Crystal & Symmetry & System & Method & Remark & Result \\
\hline
wurtzite ZnO & P63mc & Mg on Zn's site next to a vacancy of Zn, charge +1, spin 3/2, about Cs symmetry, nucleus: Zn with 4 O at 1.94 to 2.00 Å, 2.0 Å from the atom with the most spin, mean of 2 alike, the higher in isotropic coupling's size of 2 such & r2SCAN on HSE06 geometries & - & quadrupole coupling eQVzz/h of ⁶⁷Zn 12.8 MHz; net spin on the atom (in its Voronoi cell) 0.013 electrons \\
InGaZnO$_4$ & P2/m & V$_{\mathrm{O}}$–V$_{\mathrm{In}}$, Ga and Zn ordered in rows, charge 0, spin 1/2, on the In site with 6 O at a mean 2.19 Å and the O site with 3 In and 1 Zn at a mean 2.12 Å, about Cs symmetry, nucleus: Zn with 5 O at 1.97 to 2.20 Å, 2.02 Å from the atom with the most spin & PBEsol on HSE06 geometries & - & quadrupole coupling eQVzz/h of ⁶⁷Zn -13.1 MHz; net spin on the atom (in its Voronoi cell) 0.048 electrons \\
diamond cubic Si & Fd$\bar{3}$m & Zn$_{\mathrm{Si}}$ defect, charge 0, spin 1, about C3v symmetry, nucleus: Zn with 4 Si at 2.34 to 2.45 Å, part of the defect and with the most spin & DD-PBE0 on HSE06 geometries & the ground state is unsure; sensitive to the k-mesh; rough, as it's sensitive to the k-mesh & quadrupole coupling eQVzz/h of ⁶⁷Zn -27.5 MHz \\
alpha-Al$_2$O$_3$ & R$\bar{3}$c & Zn$_{\mathrm{Al}}$ defect, charge +1, spin 1, about C3 symmetry, nucleus: Zn with 6 O at 1.93 to 2.08 Å, part of the defect, 2.08 Å from the atom with the most spin & DD-PBE0 on HSE06 geometries & - & quadrupole coupling eQVzz/h of ⁶⁷Zn 9.68 MHz; net spin on the atom (in its Voronoi cell) 0.157 electrons \\
monoclinic Ga$_2$O$_3$ & - & Zn$_{\mathrm{Ga}}$ defect, charge +1, spin 1, on the Ga site with 4 O at a mean 1.84 Å, about Cs symmetry, nucleus: Zn with 4 O at 1.85 to 2.01 Å, part of the defect, 2.01 Å from the atom with the most spin & r2SCAN on HSE06 geometries & - & quadrupole coupling eQVzz/h of ⁶⁷Zn -28.4 MHz; net spin on the atom (in its Voronoi cell) 0.020 electrons \\
beta-Si$_3$N$_4$ & - & Zn$_{\mathrm{Si}}$ defect, charge 0, spin 1, about Cs symmetry, nucleus: Zn with 4 N at 1.89 to 1.99 Å, part of the defect, 1.95 Å from the atom with the most spin & HSE06 & the sign means little, as η is near 1 & quadrupole coupling eQVzz/h of ⁶⁷Zn 19.1 MHz; field-gradient asymmetry η 0.97 \\